Compound	Space group	Theory	Result
monoclinic Cs3NpO4(OH)2·3H2O	#15	hybrid DFT (HSE06)	calculated electronic band gap 3.83 eV
monoclinic Sr4RhBr3	#13	r2SCAN+rVV10	formation energy from the elements -1.40 eV atom⁻¹
SrAu2Sn2	P4/nmm	DFT (r2SCAN)	real part of the dielectric constant at a wavelength of 633 nm -5.8; imaginary part of the dielectric function at 633 nm 14
hexagonal Mn3Ru3ZnP4	#187	DFT (r2SCAN)	elastic shear modulus 65.0 GPa; Young's modulus (Y) 173 GPa; Poisson's ratio 0.33; volumetric mass density 7.45 g/cm^3; bulk modulus (K) 165 GPa; universal elastic anisotropy index 0.25